Calculated properties

## In-Ga-Zn oxide (amorphous, 1:2:1 metal atomic ratio), In atom (bonded to 6 O at 2.06 to 2.61 Å), melt-quench model no. 1, without defects
r2SCAN results
remark: such values missed their lab check, which had only other elements; a learned potential made the glass
quadrupole coupling C_Q of ¹¹⁵In: 228 MHz
field-gradient asymmetry η: 0.89

## amorphous In-Ga-Zn oxide (In:Ga:Zn = 5:1:3), In atom (bonded to 4 O; to 6 O without the defect; 2.77 Å from the defect) at an O vacancy (charge +2; the missing O was bonded to 3 In and 1 Zn; nearest metals Zn at 2.1 Å, In at 2.5 Å, In at 2.8 Å, In at 2.9 Å and Zn at 3.2 Å)
LAK on r²SCAN geometries results
remark: such values missed their lab check, which had only other elements; a learned potential made the glass; includes a lasting rearrangement of the glass
quadrupole coupling C_Q of ¹¹⁵In: -288 MHz

## In-Ga-Zn oxide (amorphous, 2:2:1 metal atomic ratio), In atom (bonded to 6 O; 2.49 Å from the defect) at interstitial H (charge +1; as a hydroxyl; nearest metals Ga at 2.4 Å, In at 2.5 Å, Zn at 2.8 Å, Ga at 2.9 Å and In at 3.4 Å)
LAK on r²SCAN geometries results
remark: such values missed their lab check, which had only other elements; a learned potential made the glass
quadrupole coupling C_Q of ¹¹⁵In: 296 MHz

## amorphous In-Ga oxide (In:Ga = 1:1), In atom (bonded to 5 O; 2.67 Å from the defect) at interstitial H (charge +1; as a hydroxyl; nearest metals Ga at 2.4 Å, In at 2.7 Å, Ga at 2.8 Å, In at 2.9 Å and In at 3.1 Å)
HSE06 on r²SCAN geometries results
remark: such values missed their lab check, which had only other elements; a learned potential made the glass; includes a lasting rearrangement of the glass
quadrupole coupling C_Q of ¹¹⁵In: 233 MHz

## amorphous InGaZnO4 of low density (5.53 g/cm³), In atom (bonded to 6 O; 3.86 Å from the defect) at interstitial H (charge +1; as a hydroxyl; nearest metals Ga at 2.4 Å, Ga at 2.5 Å, In at 2.7 Å, Ga at 2.8 Å and In at 3.5 Å)
r2SCAN results
remark: such values missed their lab check, which had only other elements; a learned potential made the glass
quadrupole coupling C_Q of ¹¹⁵In: 157 MHz
field-gradient asymmetry η: 0.75

## In-Zn-O in the amorphous phase (In:Zn at. ratio 1:2), In atom (bonded to 5 O; 2.54 Å from the defect) at an O vacancy holding two H (charge +2; as one H on metal and a hydroxyl; the missing O was bonded to 2 In and 2 Zn; nearest metals Zn at 1.9 Å, In at 2.0 Å, In at 2.3 Å, Zn at 3.0 Å and Zn at 3.5 Å)
LAK on r²SCAN geometries results
remark: such values missed their lab check, which had only other elements; a learned potential made the glass
quadrupole coupling C_Q of ¹¹⁵In: 102 MHz

## In-Ga-Zn oxide (amorphous, 10:1:1 metal atomic ratio), In atom (bonded to 6 O; 3.75 Å from the defect) at an O vacancy holding two H (charge +2; as one H on metal and a hydroxyl; the missing O was bonded to 2 In, 1 Ga and 1 Zn; nearest metals In at 2.1 Å, Zn at 2.2 Å, In at 2.2 Å, Ga at 2.4 Å and Ga at 3.7 Å)
HSE06 on r²SCAN geometries results
remark: such values missed their lab check, which had only other elements; a learned potential made the glass
quadrupole coupling C_Q of ¹¹⁵In: 252 MHz

## amorphous In-Ga-Zn oxide (In:Ga:Zn = 3:1:1), In atom (bonded to 6 O; 3.36 Å from the defect) at interstitial H (charge -1; as H on metal; nearest metals In at 1.8 Å, In at 2.2 Å, Ga at 2.6 Å, In at 2.8 Å and In at 3.4 Å)
r2SCAN results
remark: such values missed their lab check, which had only other elements; a learned potential made the glass; usually not the lowest form at this charge; includes a lasting rearrangement of the glass
quadrupole coupling C_Q of ¹¹⁵In: 177 MHz
field-gradient asymmetry η: 0.48

## In-Ga-O in the amorphous phase (In:Ga at. ratio 3:1), In atom (bonded to 6 O at 2.08 to 2.51 Å), melt-quench model no. 4, without defects
HSE06 on r²SCAN geometries results
remark: such values missed their lab check, which had only other elements; a learned potential made the glass
quadrupole coupling C_Q of ¹¹⁵In: -155 MHz

## In-Zn-O in the amorphous phase (In:Zn at. ratio 5:1), In atom (bonded to 5 O; to 6 O without the defect; 2.61 Å from the defect) at an O vacancy (charge 0; the missing O was bonded to 3 In and 1 Zn; nearest metals In at 1.8 Å, Zn at 2.4 Å, In at 2.6 Å, In at 2.7 Å and In at 3.0 Å)
r2SCAN results
remark: such values missed their lab check, which had only other elements; a learned potential made the glass; it may ionize in a larger cell
quadrupole coupling C_Q of ¹¹⁵In: 145 MHz
field-gradient asymmetry η: 0.89

## glassy In<sub>2</sub>O<sub>3</sub>, In atom (bonded to 5 O at 2.06 to 2.17 Å), melt-quench model no. 1, without defects
LAK on r²SCAN geometries results
remark: such values missed their lab check, which had only other elements; a learned potential made the glass; the sign means little, as η is near 1
quadrupole coupling C_Q of ¹¹⁵In: 121 MHz

## In-Ga-Zn oxide (amorphous, 2:1:1 metal atomic ratio), In atom (bonded to 5 O; to 6 O without the defect; 2.64 Å from the defect) at an O vacancy holding two H (charge +2; as one H on metal and a hydroxyl; the missing O was bonded to 2 In and 2 Zn; nearest metals Zn at 1.9 Å, In at 2.2 Å, In at 2.2 Å, Zn at 2.6 Å and Zn at 3.5 Å)
r2SCAN results
remark: such values missed their lab check, which had only other elements; a learned potential made the glass
quadrupole coupling C_Q of ¹¹⁵In: 288 MHz
field-gradient asymmetry η: 0.02

## amorphous In-Ga-Zn oxide (In:Ga:Zn = 3:1:2), In atom (with a share of the trapped electrons; neighbours O at 2.15, 2.27, 2.36 and 2.39 Å; nearest metal Zn at 2.91 Å; 2.65 Å from the defect) at interstitial H (charge -1; as a hydroxyl; nearest metals Zn at 2.3 Å, Zn at 2.5 Å, In at 2.6 Å, In at 2.6 Å and In at 2.9 Å)
LAK on r²SCAN geometries results
remark: such values missed their lab check, which had only other elements; a learned potential made the glass; it may ionize in a larger cell; metals trap two of the electrons, and in HSE06 such forms are almost never as stable as charge +1
quadrupole coupling C_Q of ¹¹⁵In: -217 MHz
field-gradient asymmetry η: 0.42

## In-Ga-Zn oxide (amorphous, 4:2:3 metal atomic ratio), In atom (bonded to 5 O; to 6 O without the defect; 2.56 Å from the defect) at an O vacancy (charge +2; the missing O was bonded to 2 In, 1 Ga and 1 Zn; nearest metals Zn at 1.8 Å, Ga at 2.5 Å, In at 2.6 Å, In at 2.7 Å and Zn at 3.5 Å)
HSE06 on r²SCAN geometries results
remark: such values missed their lab check, which had only other elements; a learned potential made the glass; the structure isn't a minimum in HSE06
quadrupole coupling C_Q of ¹¹⁵In: -221 MHz

## In-Zn-O in the amorphous phase (In:Zn at. ratio 1:1), In atom (bonded to 5 O; 2.86 Å from the defect) at interstitial H (charge -1; as a hydroxyl; nearest metals In at 2.7 Å, In at 2.7 Å, In at 2.9 Å, In at 3.1 Å and Zn at 3.1 Å)
LAK on r²SCAN geometries results
remark: such values missed their lab check, which had only other elements; a learned potential made the glass; it may ionize in a larger cell; metals trap two of the electrons, and in HSE06 such forms are almost never as stable as charge +1; includes a lasting rearrangement of the glass; the sign means little, as η is near 1
quadrupole coupling C_Q of ¹¹⁵In: 131 MHz

## In-Ga-Zn oxide (amorphous, 3:2:1 metal atomic ratio), In atom (bonded to 6 O; 3.70 Å from the defect) at an O vacancy holding one H (charge +1; as H on metal; the missing O was bonded to 2 In and 1 Zn; nearest metals In at 1.9 Å, Zn at 2.3 Å, In at 2.6 Å, Ga at 2.9 Å and Ga at 3.3 Å)
r2SCAN results
remark: such values missed their lab check, which had only other elements; a learned potential made the glass; includes a lasting rearrangement of the glass; the sign means little, as η is near 1
quadrupole coupling C_Q of ¹¹⁵In: -159 MHz
field-gradient asymmetry η: 0.90

## amorphous In-Ga-Zn oxide (In:Ga:Zn = 4:1:1), In atom (bonded to 6 O at 2.06 to 2.42 Å), defect-free, quenched sample 4
r2SCAN results
remark: such values missed their lab check, which had only other elements; a learned potential made the glass
quadrupole coupling C_Q of ¹¹⁵In: -329 MHz
field-gradient asymmetry η: 0.72

## In-Ga-Zn oxide (amorphous, 1:1:2 metal atomic ratio), In atom (bonded to 6 O; 3.66 Å from the defect) at an O vacancy holding two H (charge 0; as two H on metals; the missing O was bonded to 1 In, 1 Ga and 2 Zn; nearest metals In at 1.9 Å, Zn at 2.4 Å, Zn at 2.4 Å, Ga at 2.7 Å and Zn at 3.4 Å)
r2SCAN results
remark: such values missed their lab check, which had only other elements; a learned potential made the glass; includes a lasting rearrangement of the glass
quadrupole coupling C_Q of ¹¹⁵In: 230 MHz
field-gradient asymmetry η: 0.50

## In-Zn-O in the amorphous phase (In:Zn at. ratio 1:3), In atom (bonded to 5 O; 3.26 Å from the defect) at interstitial H (charge +1; as a hydroxyl; nearest metals Zn at 2.4 Å, Zn at 2.4 Å, Zn at 2.5 Å, Zn at 2.9 Å and Zn at 2.9 Å)
LAK on r²SCAN geometries results
remark: such values missed their lab check, which had only other elements; a learned potential made the glass
quadrupole coupling C_Q of ¹¹⁵In: 240 MHz

## In-Ga-Zn oxide (amorphous, 2:1:2 metal atomic ratio), In atom (bonded to 5 O at 2.06 to 2.21 Å), melt-quench model no. 2, without defects
r2SCAN results
remark: such values missed their lab check, which had only other elements; a learned potential made the glass
quadrupole coupling C_Q of ¹¹⁵In: 116 MHz
field-gradient asymmetry η: 0.84